Simulation summary

* complex of one oxygen vacancy and 2 hydrogen atoms near the a-HfO₂/a-In₃GaZn₂O₈ interface, depth in a-In₃GaZn₂O₈ = 0.5 Å, relative to interface 1: HSE06 (remark: one site in one model; not checked against measurements) binding energy (positive if bound) relative to 2 separate atoms of interstitial H 6.3 Å into the amorphous In3GaZn2O8 (Fermi level at the CBM of amorphous In3GaZn2O8) -1.00 eV